Calculated properties

Crystal, Space group, Case, Functional, Remark, Migration volume (positive if pressure raises the barrier) [Å³], Slope of the migration barrier with tensile biaxial strain in the (001) plane [meV/%], Slope of the migration barrier with tensile strain under uniaxial stress along [100] (minimum over orientations) [meV/%], Slope of the migration barrier with tensile strain under uniaxial stress along [100] (maximum over orientations) [meV/%]
alpha-quartz GeO2, P3121, "La migration by the interstitial mechanism, path: the lowest for long-range travel along one line, charge +3", r2SCAN, a rival form or path lies close; depends on the cell's size; not checked against measurements, -2.1, -12, -103, 46